Simulation summary

[RPBE//r²SCAN+rVV10] (110) face of InAs with no preadsorbed species, etch step Cl2(g) → Cl (on 1 As) + Cl (on 1 In) (Cl2 breaking its Cl-Cl bond), in-plane cell area of 1.57 nm² (remark: not checked against measurements): reaction energy from separated reactants to product = -2.15 eV
[rev-vdW-DF2] Si2H6(ads) → SiH3SiH2(ads) + H(ads) on Si-terminated NiSi2(111), CH2CHCH2-precovered at 5.2 nm⁻², A = 1.15 nm² (remark: not checked against measurements; the surface itself rearranges; the layer rearranges into a lower form than its reference; the layer rearranges into a higher form than its reference, and a lower one may exist; the layer has a lower arrangement that the search missed; the search may have missed a lower arrangement of the layer): reaction energy at infinite separation of the adsorbed species = -0.17 eV
[optB88-vdW//rev-vdW-DF2] the reaction Al(C2H5)(hfac)* → Al(hfac)* + C2H5* on Al/Cu-terminated η2-CuAl(001) (axes b < c < a), hfac: hexafluoroacetylacetonate (remark: this method puts whole depositions too far uphill): reaction energy at infinite separation of the adsorbed species = 0.57 eV
[optB88-vdW//rev-vdW-DF2] conversion of the ring species cyclo[CH2CH2CH2CH2CH2CH2]* to cyclo[CH2CH2CH2CH2CH2CH]* with release of H* onto Al/Ru-terminated RuAl(110) (remark: not checked against measurements): reaction energy at infinite separation of the adsorbed species = 0.33 eV
[RPBE//r²SCAN+rVV10] monoclinic HfO2(-111) bearing 2.3 terminal OH and 2.3 bridging OH per nm² (hydroxylated), reaction O-H* + GaMe3 → O-GaMe2* + CH4 (first ligand exchange), simulation cell of area 1.31 nm² (remark: not checked against measurements): ΔE from infinitely separated reactants to infinitely separated products for the best of the sites tested = -1.34 eV
[optB88-vdW//rev-vdW-DF2] cyclo[CH2CH2CH2CHCH2CH2CHCH]* → cod* + H* on Rh(100), cod: 1,5-cyclooctadiene (remark: not checked against measurements): reaction energy at infinite separation of the adsorbed species = -0.29 eV
[rev-vdW-DF2] CoCl2* + H* -> CoCl* + HCl* on Co/Si-terminated CoSi(100), H precoverage 15.4 per nm², A = 1.17 nm² (remark: this method puts whole depositions too far uphill; the program warned about an electronic state): reaction energy at infinite separation of the adsorbed species = 0.55 eV
[HSE06-D3(BJ)//r²SCAN+rVV10 with a CCSD(T) cluster correction] Si(110) surface with each topmost Si atom bonded to one H atom, etch step (*Si)Si(OH)3 + H2O2(g) → *Si(OH) + Si(OH)4(g) (H2O2 breaking the last Si-Si back bond; once the site has reacted with 2 H2O), in-plane cell area of 1.25 nm² (remark: not checked against measurements; may include the relief of strain in an etched pit): net energy change from isolated reactants to isolated products = -6.64 eV, energy change on forming the adsorbed products from the separated reactants = -7.30 eV, desorption energy E_des of the volatile product = 0.66 eV
[r²SCAN+rVV10] unpassivated Ti(0001) surface, reaction WCl5 → WCl4* + Cl* (dissociative adsorption), surface supercell of 1.19 nm² (remark: not checked against measurements; r2SCAN+rVV10's magnetism here may be an artefact): reaction energy relative to the separated reactants = -8.40 eV, reaction energy ΔE, separated reactants → product, at the most favorable site found = -9.74 eV
[RPBE//r²SCAN+rVV10] H-covered Ge(110) surface, apart from the reacting sites, reaction F* + H* → HF(g) (recombinative desorption) at two bonded surface atoms (Ge-F and Ge-H), surface supercell of 1.36 nm² (remark: not checked against measurements): energy change of reaction, final state = separated products = 1.18 eV, reaction energy, final state = products on the surface before desorption = 1.13 eV, energy of desorption of the gaseous product = 0.05 eV
[r²SCAN+rVV10] Cl-covered Ge(001)-2×1, reaction Sn (second layer) + Ge (top layer) → Sn (top layer) + Ge (second layer) (direct exchange between the top two layers; the two bonded atoms swap places directly, with no adatom or vacancy to help), 2.56 nm² cell (remark: not checked against measurements): net energy change on reaction, ΔE = -0.23 eV
[r²SCAN+rVV10//rev-vdW-DF2] CH2* → CH* + H* on D0₂₃-ZrAl3(110), Al-terminated (remark: not checked against measurements): reaction energy at infinite separation of the adsorbed species = 0.32 eV